Q: What does DFT (r2SCAN) give for K₂Mg(SO₄)₂·2H₂O in P-1?
A: The electron effective mass along a direction 12° from [111] is 0.49 m0, the electron effective mass along a direction 8° from [11−1] is 0.52 m0 and the effective electron mass at 15° to the a direction is 0.54 m0.